- Co4Ag3Pd (space group R-3m, No. 166): DFT-PBEsol calculated band gap 0.00 eV
- ordered GeS1.4Se0.6 (space group P3m1, No. 156), Sb at the Se position (site 2 of 3), 1 in every 12 substituted: r2SCAN+D3(BJ)-ATM density of states within about 0.4 eV of the Fermi level 0.116 states/eV per atom